| crystal | space group | system | method | remark | ballistic conductance [G₀] | ballistic conductance per unit cross-sectional area [×10¹⁵ S/m²] | ballistic conductance per unit area relative to bulk | electrical conductivity normalized to the bulk value for the same constant relaxation time |
|---|---|---|---|---|---|---|---|---|
| Al3Hf | I4/mmm, no. 139 | unsupported nanowire of diameter 0.81 nm with its axis along [100], made, D022 structure, 12 atoms per repeat, as Al9Hf3, 300 K, current along the wire | RPBE on rescaled r²SCAN geometries | not checked against measurements; functionals differ widely on its moments | 5.41 | 0.784 | 1.54 | 1.00 |